DFT results

According to DFT-r2SCAN, Sn substituting for Ga in Y2CuGa (P4/mmm) (1 in 8) has a lattice constant a of 3.504 Å, a lattice constant c of 7.202 Å, a mean distance from the doped site to its 14 nearest neighbours of 3.336 Å and a change in volume per atom of 1.109 %. According to DFT-PBEsol, Fe2Co3Pt5 (P4/mmm) has a net magnetic moment of 1.3 μB per atom. According to PET-OMat-S (machine-learned potential), VW2Fe4Ga (Pmmm) has a shear modulus (Hill average) of 55.48 GPa, a Young's modulus (Hill average) of 152.0 GPa, a highest zone-centre vibration of the computed cell of 257.9 cm⁻¹, an energy of mixing from V3Fe4Ga and W3Fe4Ga in the Pmmm structure of 23.78 meV/atom, a Poisson's ratio (Hill average) of 0.370 and a longitudinal speed of sound in a polycrystal of 4.830 km/s. At the WC level, a (010) film of NaGaO2 (about 7 Å thick, with Ag for the outermost Na) shows an electron affinity of 4.9 eV. According to DFT-r2SCAN, a neutral interstitial O atom in LiCaGaF6 (P312) (27-atom simulation cell, with respect to the elemental phases) has a formation energy of 2.8 eV. According to optB88-vdW, Sc6InGa (P4/mmm) has a density of states within about 0.4 eV of the Fermi level of 1.397 states/eV per atom. According to DFT-r2SCAN, the (10-10) surface of Hf6GaP2 (P-62m) (12.3 Å film) has a work function of 3.8 eV. At the BLYP level, Si substituting for C in gamma-MoC (P-6m2) (1 in 18) (remark: doubtful: it includes the strain energy of another functional's geometry) shows a substitution energy of 2.7 eV. At the DFT-PBEsol level, the Ti2Ta2Zn(0 1 0) surface (Fmmm) (8.7 Å thick film) shows a calculated band gap of 0.0 eV. At the DFT-r2SCAN level, the Sc2CuGa2(1 0 0) surface (P4/mbm) (9.7 Å thick film) shows a calculated band gap of 0.0 eV. At the SevenNet-0 (machine-learned potential) level, Mg5Pt6Al (Immm) shows a formation energy of -0.9 eV per atom. According to PET-OMat-S (machine-learned potential), a neutral Sr vacancy in BaSrSi (Pnma) (24-atom simulation cell, with respect to the elemental phases) has a formation energy of 1.8 eV. According to rev-vdW-DF2, Ta8PdPt (P-1) (remark: doubtful: it includes the strain energy of another functional's geometry) has an energy of mixing from Ta4Pt and Ta4Pd in the I4/m structure of -1.545 meV/atom. At the optPBE-vdW level, the (100) surface of Ti2NiAl (I4/mmm) (10.3 Å film) shows a work function of 4.3 eV. At the revTPSS level, a substitutional Sn impurity at the Al site (next to 11 Al and 1 Ni) in NiAl8 (I4/mmm) (on 1 of 24 sublattice sites) (remark: doubtful: it includes the strain energy of another functional's geometry) shows a substitution energy of 0.6 eV. At the vdW-DF3-opt2 level, the Ir4Ni(1 0 0) surface (I4/m) (6.0 Å thick film) shows a work function of 5.2 eV.